Calculated properties

| crystal | system | theory | remark | net Rh growth per cycle (100 °C) [atoms/nm²] | net Rh growth per cycle (200 °C) [atoms/nm²] | net Rh growth per cycle (300 °C) [atoms/nm²] | net Rh growth per cycle (400 °C) [atoms/nm²] |
|---|---|---|---|---|---|---|---|
| Rh(EtCp)(chd)/NH3 thermal ALD process for Rh on Rh(111) | doses: 10 Pa for 2 s then 100 Pa for 10 s, with 5 s purges, chd: 1,3-cyclohexadiene | a mean-field microkinetic model on r²SCAN+rVV10//rev-vdW-DF2 (worse than guessing on published processes) | this model missed its lab check; the model has no sink for the precursor's carbon, so any that stays limits growth; the slab's lower magnetic state isn't used; no growth of Rh, with solid C favoured; that may be false, as this functional puts deposition too far uphill | 0.00 | 0.00 | 0.00 | 0.11 |